Simulation summary

Formula  Space group  Method  Spin-spiral twist rate q [° per nm]  Real-space periodicity of the spiral magnetic order [Å]  Angular deviation δθ from collinearity for the nearest twisted spin pair in the magnetic spiral [degrees]
Mn5SiO12  Cmmm, No. 65  r2SCAN+U  288  12  73